DFT results

Crystal; System; Theory; Remark; Net spin on the atom (in its Voronoi cell) [electrons]
diamond cubic silicon; substitutional Zn atom adjacent to a substitutional Al atom (Zn(Si)–Al(Si)), charge 0, spin 1/2, about Cs symmetry, nucleus: Si with 4 Si at 2.35 to 2.36 Å, 2.35 Å from the atom with the most spin, mean of 2 alike; DD-PBE0 on HSE06 geometries; the cell is far too small for this state; 0.024